First-principles data

Compound  Case  Method  Remark  Result
Ruddlesden-Popper Sr5Ti4O13 with 2 Zr for Ti in 2 formula units  lowest arrangement found, stress-free, space group Cc, the ideal Ruddlesden-Popper cell's axes a ≤ b, single domain at 0 K and fixed strain  DFT-LDA  the same calculation in r2SCAN+rVV10 missed its lab check; seems to include a switch that may be irreversible; the cell is polar, so this may be a frozen ferroelectric's response  b-axis large-signal dielectric constant κ for a ±1 MV/cm field swing 152; polarization change ΔP along b under a field of 1 MV/cm applied in the stiffer sense 10.12 μC cm⁻²; energy storage density at 1 MV/cm along b, in the stiffer direction 4.47 J/cm³; induced polarisation along the b axis at 1 MV/cm (softer polarity) 16.70 μC cm⁻²; ESD at 1 MV/cm along b (softer bias polarity) 5.84 J/cm³
anatase-type TiO2 doped with 1 Ti-site Pb and 2 O-site F per 16 formula units  lowest-energy configuration found, relaxed to zero stress, space group P-4m2, parent anatase axes with a ≤ b, single domain at 0 K and constant strain  r2SCAN+rVV10 with PBEsol's Born charges and ε∞  this method missed its lab check  b-axis large-signal dielectric constant κ for a ±1 MV/cm field swing 49.3; ΔP_b from 0 to 1 MV/cm (E ∥ b) 4.28 μC cm⁻²; stored energy density ∫E dP from 0 to 1 MV/cm along b 2.13 J/cm³
(Ta, Li) co-doped rutile TiO2 with 3 Ta and 1 Li on Ti sites in 16 formula units  Cm symmetry, lowest in energy of the configurations tested, zero-stress cell, axes as in ideal rutile (a ≤ b), single domain at constant strain and 0 K  DFT (PBEsol)  the same calculation in r2SCAN+rVV10 missed its lab check; the rutile cell can't hold a distortion that may lower it; functionals disagree on how polar it is; the cell is polar, so this may be a frozen ferroelectric's response; undoped rutile TiO2 comes out much too soft  b-axis large-signal dielectric constant κ for a ±1 MV/cm field swing 178; polarization change ΔP along b under a field of 1 MV/cm applied in the stiffer sense 15.48 μC cm⁻²; energy storage density at 1 MV/cm along b, in the stiffer direction 7.01 J/cm³; induced polarisation along the b axis at 1 MV/cm (softer polarity) 15.94 μC cm⁻²; ESD at 1 MV/cm along b (softer bias polarity) 7.24 J/cm³
perovskite cell of 8 BaZrO3 units with co-substitution of 1 Zr by Ga and 1 O by F  lowest-energy configuration found, zero stress, space group P1, pseudocubic axes a ≤ b ≤ c, single-domain response at 0 K and constant strain  DFT (PBEsol)  not checked against measurements; functionals disagree on whether it's polar; the cell is polar, so this may be a frozen ferroelectric's response; its symmetry isn't settled  c-axis relative permittivity between −1 and +1 MV/cm 50.5; electric polarisation induced by a 1 MV/cm field in the less polarisable sense of the c axis 4.35 μC cm⁻²; charged energy density at 1 MV/cm along c, in the less polarisable sense 2.18 J/cm³; ΔP_c at 1 MV/cm (E ∥ c, softer sense) 4.41 μC cm⁻²; c-axis energy storage density (ESD) at 1 MV/cm for the softer polarity 2.21 J/cm³
perovskite CaTiO3 with 1 Sc for Ti and 1 interstitial H in 8 formula units  lowest arrangement found, stress-free, space group P1, pseudocubic axes a ≤ b ≤ c, single domain at 0 K and fixed strain  DFT (PBEsol)  the same calculation in r2SCAN+rVV10 missed its lab check; the cell is polar, so this may be a frozen ferroelectric's response; r2SCAN+rVV10 overestimates undoped CaTiO3's permittivity  b-axis large-signal dielectric constant κ for a ±1 MV/cm field swing 108; polarization change ΔP along b under a field of 1 MV/cm applied in the stiffer sense 9.28 μC cm⁻²; energy storage density at 1 MV/cm along b, in the stiffer direction 3.65 J/cm³; induced polarisation along the b axis at 1 MV/cm (softer polarity) 9.70 μC cm⁻²; ESD at 1 MV/cm along b (softer bias polarity) 3.81 J/cm³
B1 CaO with 1 substitutional Zn on the Ca sublattice per 16-formula-unit supercell  unstressed I4mm cell, pseudocubic setting a ≤ b ≤ c, monodomain, constant strain, 0 K  r2SCAN+rVV10 with PBEsol's Born charges and ε∞  not checked against measurements; functionals give different space groups  c-axis relative permittivity between −1 and +1 MV/cm 25.5; electric polarisation induced by a 1 MV/cm field in the less polarisable sense of the c axis 1.82 μC cm⁻²; charged energy density at 1 MV/cm along c, in the less polarisable sense 0.87 J/cm³; ΔP_c at 1 MV/cm (E ∥ c, softer sense) 2.52 μC cm⁻²; c-axis energy storage density (ESD) at 1 MV/cm for the softer polarity 0.89 J/cm³
perovskite-phase SrZrO3 with 1 scandium and 1 niobium co-substituted for zirconium in every 8 formula units  lowest-energy ordering found, zero-stress cell, space group P-1, pseudocubic lattice parameters a ≤ b ≤ c, single domain at 0 K under fixed strain  DFT-LDA  not checked against measurements  c-axis relative permittivity between −1 and +1 MV/cm 36.4; polarization change ΔP along c under an applied field of 1 MV/cm 3.13 μC cm⁻²; energy storage density at 1 MV/cm along c 1.56 J/cm³
B1 MgO with 4 substitutional Zn on the Mg sublattice per 16-formula-unit supercell  one quasi-random cell, stress-free, space group Fmm2, pseudocubic axes a ≤ b ≤ c, single domain at 0 K and fixed strain  DFT (PBEsol)  not checked against measurements; r2SCAN+rVV10 misses the rise in permittivity seen in real (Be,Mg)O films  c-axis relative permittivity between −1 and +1 MV/cm 12.8; polarization change ΔP along c under an applied field of 1 MV/cm 1.05 μC cm⁻²; energy storage density at 1 MV/cm along c 0.52 J/cm³
rock-salt MgO with 1 Zr for Mg and 2 Li for Mg in 16 formula units  lowest arrangement found, stress-free, space group Cm, pseudocubic axes a ≤ b ≤ c, single domain at 0 K and fixed strain  DFT-LDA  not checked against measurements; r2SCAN+rVV10 misses the rise in permittivity seen in real (Be,Mg)O films  b-axis large-signal dielectric constant κ for a ±1 MV/cm field swing 12.0; ΔP_b from 0 to 1 MV/cm (E ∥ b) 0.97 μC cm⁻²; stored energy density ∫E dP from 0 to 1 MV/cm along b 0.49 J/cm³
MgO/ZnO superlattice (rock salt, (001) orientation)  2/2 stacking of cation planes, stress-free, space group P4/nmm, pseudocubic axes a ≤ b, single domain, 0 K, fixed strain  DFT-LDA  not checked against measurements; r2SCAN+rVV10 misses the rise in permittivity seen in real (Be,Mg)O films  mean out-of-plane relative permittivity over a field sweep of ±1 MV cm⁻¹ 14.0; induced polarization perpendicular to the layers at E = 1 MV/cm 1.15 μC cm⁻²; energy storage density (ESD) for a cross-plane field of 1 MV/cm 0.58 J/cm³
anatase TiO2 with 1 Zn for Ti and 1 W for Ti in 16 formula units  lowest arrangement found, stress-free, space group Pmm2, the ideal anatase cell's axes a ≤ b, single domain at 0 K and fixed strain  r2SCAN+rVV10 with PBEsol's Born charges and ε∞  this method missed its lab check  differential permittivity along a averaged over fields from −1 to +1 MV/cm 65.1; dielectric polarisation induced along a by a 1 MV cm⁻¹ field 5.67 μC cm⁻²; energy storage density at 1 MV/cm along the a axis 2.74 J/cm³
scandium-substituted rock-salt MgO with 2 Mg vacancies, 4 Sc for Mg per 16 formula units  lowest-energy ordering found, zero-stress cell, space group C2/m, pseudocubic lattice parameters a ≤ b ≤ c, single domain at 0 K under fixed strain  DFT-LDA  not checked against measurements; r2SCAN+rVV10 misses the rise in permittivity seen in real (Be,Mg)O films  b-axis large-signal dielectric constant κ for a ±1 MV/cm field swing 13.0; ΔP_b from 0 to 1 MV/cm (E ∥ b) 1.06 μC cm⁻²; stored energy density ∫E dP from 0 to 1 MV/cm along b 0.53 J/cm³
perovskite cell of 8 BaTiO3 units with co-substitution of 1 Ti by In and 1 O by F  lowest-energy configuration found, zero stress, space group P1, pseudocubic axes a ≤ b ≤ c, single-domain response at 0 K and constant strain  DFT-LDA  the same calculation in r2SCAN+rVV10 missed its lab check; seems to include a switch that may be irreversible; the cell is polar, so this may be a frozen ferroelectric's response  differential permittivity along a averaged over fields from −1 to +1 MV/cm 200; dielectric polarisation induced along a by a 1 MV cm⁻¹ field in the lower-permittivity sense 4.80 μC cm⁻²; energy stored per unit volume at 1 MV/cm along a, in the less easily polarised sense 2.17 J/cm³; change in a-axis polarization from 0 to 1 MV/cm for the field polarity with the larger response 30.52 μC cm⁻²; capacitive energy density at an a-axis electric field of 1 MV/cm with the softer polarity 3.61 J/cm³
perovskite-phase BaZrO3 with 1 yttrium and 1 tantalum co-substituted for zirconium in every 8 formula units  lowest-energy ordering found, zero-stress cell, space group P4/m, pseudocubic lattice parameters a ≤ b ≤ c, single domain at 0 K under fixed strain  r2SCAN+rVV10 with PBEsol's Born charges and ε∞  not checked against measurements  b-axis large-signal dielectric constant κ for a ±1 MV/cm field swing 60.9; ΔP_b from 0 to 1 MV/cm (E ∥ b) 5.30 μC cm⁻²; stored energy density ∫E dP from 0 to 1 MV/cm along b 2.58 J/cm³
TiO2 in the rutile structure with In on 1 of the Ti sites and Li on 1 of the interstitial sites in 16 formula units  lowest-energy ordering found, stress-free lattice, symmetry P1, ideal rutile axes chosen so that a ≤ b, single domain, mechanically clamped response at 0 K  DFT (PBEsol)  the same calculation in r2SCAN+rVV10 missed its lab check; the rutile cell can't hold a distortion that may lower it; undoped rutile TiO2 comes out much too soft  c-axis relative permittivity between −1 and +1 MV/cm 211; electric polarisation induced by a 1 MV/cm field in the less polarisable sense of the c axis 16.55 μC cm⁻²; charged energy density at 1 MV/cm along c, in the less polarisable sense 7.89 J/cm³; ΔP_c at 1 MV/cm (E ∥ c, softer sense) 20.60 μC cm⁻²; c-axis energy storage density (ESD) at 1 MV/cm for the softer polarity 10.52 J/cm³
perovskite SrZrO3 with 1 Zr substituting for Sr and 1 Sr vacancy per 8 formula units  lowest-energy configuration found, zero stress, Pmm2, pseudocubic axes a ≤ b ≤ c, single domain at 0 K, clamped strain  r2SCAN+rVV10 with PBEsol's Born charges and ε∞  not checked against measurements; the cell is polar, so this may be a frozen ferroelectric's response  differential permittivity along a averaged over fields from −1 to +1 MV/cm 43.0; dielectric polarisation induced along a by a 1 MV cm⁻¹ field 3.72 μC cm⁻²; energy storage density at 1 MV/cm along the a axis 1.84 J/cm³
B1 SrO with 1 substitutional Mg on the Sr sublattice per 16-formula-unit supercell  unstressed R3m cell, pseudocubic setting a ≤ b ≤ c, monodomain, constant strain, 0 K  DFT (PBEsol)  not checked against measurements  c-axis relative permittivity between −1 and +1 MV/cm 18.5; electric polarisation induced by a 1 MV/cm field in the less polarisable sense of the c axis 1.53 μC cm⁻²; charged energy density at 1 MV/cm along c, in the less polarisable sense 0.76 J/cm³; ΔP_c at 1 MV/cm (E ∥ c, softer sense) 1.58 μC cm⁻²; c-axis energy storage density (ESD) at 1 MV/cm for the softer polarity 0.79 J/cm³
perovskite BaTiO3 with 2 Ca for Ba and 2 Hf for Ti in 8 formula units  one quasi-random cell, stress-free, space group Cm, pseudocubic axes a ≤ b ≤ c, single domain at 0 K and fixed strain  DFT-LDA  the same calculation in r2SCAN+rVV10 missed its lab check; seems to include a switch that may be irreversible; the cell is polar, so this may be a frozen ferroelectric's response  b-axis large-signal dielectric constant κ for a ±1 MV/cm field swing 134; polarization change ΔP along b under a field of 1 MV/cm applied in the stiffer sense 7.10 μC cm⁻²; energy storage density at 1 MV/cm along b, in the stiffer direction 3.13 J/cm³; induced polarisation along the b axis at 1 MV/cm (softer polarity) 16.41 μC cm⁻²; ESD at 1 MV/cm along b (softer bias polarity) 5.21 J/cm³
anatase-phase TiO2 with 1 La substituted for Ti and 1 Li inserted interstitially in a cell of 16 formula units  most stable of the configurations tested, unstressed P1 structure, axes as in ideal anatase with a ≤ b, single-domain constant-strain values at 0 K  DFT (PBEsol)  the same calculation in r2SCAN+rVV10 missed its lab check; the cell is polar, so this may be a frozen ferroelectric's response  b-axis large-signal dielectric constant κ for a ±1 MV/cm field swing 55.2; polarization change ΔP along b under a field of 1 MV/cm applied in the stiffer sense 4.76 μC cm⁻²; energy storage density at 1 MV/cm along b, in the stiffer direction 2.37 J/cm³; induced polarisation along the b axis at 1 MV/cm (softer polarity) 4.83 μC cm⁻²; ESD at 1 MV/cm along b (softer bias polarity) 2.40 J/cm³
Ruddlesden-Popper phase Sr4Ti3O10 with 2 Sn substituted for Ti in a cell of 2 formula units  lowest-energy configuration found, zero stress, SG P21/c, ideal RP axes a ≤ b, single-domain, 0 K, strain held fixed  DFT-LDA  the same calculation in r2SCAN+rVV10 missed its lab check; the Ruddlesden-Popper cell can't hold tilts that may lower it; functionals give different space groups  b-axis large-signal dielectric constant κ for a ±1 MV/cm field swing 85.8; ΔP_b from 0 to 1 MV/cm (E ∥ b) 7.50 μC cm⁻²; stored energy density ∫E dP from 0 to 1 MV/cm along b 3.52 J/cm³
B1 CaO with 8 substitutional Be on the Ca sublattice per 16-formula-unit supercell  constant-strain, single-domain values at 0 K for one stress-free quasirandom P1 structure, pseudocubic axes ordered a ≤ b ≤ c  DFT-LDA  not checked against measurements; the rock-salt cell is probably only metastable; the rock-salt cell is partly reconstructed  c-axis relative permittivity between −1 and +1 MV/cm 11.7; polarization change ΔP along c under an applied field of 1 MV/cm 0.95 μC cm⁻²; energy storage density at 1 MV/cm along c 0.47 J/cm³
(001) SrTiO3/SrHfO3 perovskite SL  2 and 2 cation planes in turn, stress-free, space group Pmc21, pseudocubic axes a ≤ b, single domain at 0 K and fixed strain  DFT-LDA  the same calculation in r2SCAN+rVV10 missed its lab check; the cell is polar, so this may be a frozen ferroelectric's response; omits the quantum motion that keeps real SrTiO3 non-polar  mean out-of-plane relative permittivity over a field sweep of ±1 MV cm⁻¹ 45.7; induced polarization perpendicular to the layers at E = 1 MV/cm 3.96 μC cm⁻²; energy storage density (ESD) for a cross-plane field of 1 MV/cm 1.97 J/cm³
perovskite BaZrO3 with 2 Ta substituting for Zr and 1 Ba vacancy per 8 formula units  lowest-energy ordering found, zero-stress cell, space group R-3m, pseudocubic lattice parameters a ≤ b ≤ c, single domain at 0 K under fixed strain  DFT-LDA  not checked against measurements  c-axis relative permittivity between −1 and +1 MV/cm 58.6; polarization change ΔP along c under an applied field of 1 MV/cm 5.10 μC cm⁻²; energy storage density at 1 MV/cm along c 2.54 J/cm³
a (100) superlattice of anatase TiO2 and SnO2  2 and 2 cation planes in turn, stress-free, space group Pmna, the ideal anatase cell's axes, single domain at 0 K and fixed strain  DFT (PBEsol)  the same calculation in r2SCAN+rVV10 missed its lab check  mean out-of-plane relative permittivity over a field sweep of ±1 MV cm⁻¹ 18.9; induced polarization perpendicular to the layers at E = 1 MV/cm 1.59 μC cm⁻²; energy storage density (ESD) for a cross-plane field of 1 MV/cm 0.79 J/cm³
perovskite CaTiO3 with 2 Na for Ca and 1 O vacancy in 8 formula units  lowest arrangement found, stress-free, space group P1, pseudocubic axes a ≤ b ≤ c, single domain at 0 K and fixed strain  r2SCAN+rVV10 with PBEsol's Born charges and ε∞  this method missed its lab check; the perovskite cell's tilts and polarity may come from its cation order; seems to include a switch that may be irreversible; the cell is polar, so this may be a frozen ferroelectric's response; r2SCAN+rVV10 overestimates undoped CaTiO3's permittivity  c-axis relative permittivity between −1 and +1 MV/cm 154; electric polarisation induced by a 1 MV/cm field in the less polarisable sense of the c axis 9.86 μC cm⁻²; charged energy density at 1 MV/cm along c, in the less polarisable sense 3.88 J/cm³
B1 CaO with 1 substitutional Mg on the Ca sublattice per 16-formula-unit supercell  stress-free, space group Im-3m, pseudocubic axes a ≤ b ≤ c, single domain at 0 K and fixed strain  DFT (PBEsol)  not checked against measurements  c-axis relative permittivity between −1 and +1 MV/cm 17.4; polarization change ΔP along c under an applied field of 1 MV/cm 1.45 μC cm⁻²; energy storage density at 1 MV/cm along c 0.72 J/cm³
(Mg, Sb) co-doped rutile TiO2 with 4 Mg and 8 Sb on Ti sites in 12 formula units  lowest-energy arrangement found, stress-free, space group P42/mnm, axes of the ideal rutile cell with a ≤ b, single domain at 0 K, clamped strain  DFT (PBEsol)  the same calculation in r2SCAN+rVV10 missed its lab check; undoped rutile TiO2 comes out much too soft  b-axis large-signal dielectric constant κ for a ±1 MV/cm field swing 12.0; ΔP_b from 0 to 1 MV/cm (E ∥ b) 0.97 μC cm⁻²; stored energy density ∫E dP from 0 to 1 MV/cm along b 0.48 J/cm³